{"formula": "VWB2", "sg": "Pmc21", "xc": "r2SCAN meta-GGA", "DOS at E_F [per eV per atom]": 0.44}